Task: estimate the DFT-r2SCAN result for vacancy-mediated gold diffusion on the molybdenum sublattice in Mo (path: the lowest for long-range travel) (remark: the same calculation in PBEsol missed its lab check).
Answer: ΔV_m (> 0 if the migration barrier rises under compression) 0.6 Å^3, dE_m/dε for in-plane biaxial strain, (110) plane (ε > 0 in tension, min. over orientations) -63 meV/%, strain derivative of the migration barrier for biaxial strain in the (110) plane (tensile positive), maximum over orientations 54 meV/%, minimum strain derivative of the migration barrier over orientations, uniaxial stress along [100] (tensile strain positive) -9 meV/% and (∂E_m/∂ε)_max over orientations, uniaxial stress along [100], tension positive 3 meV/%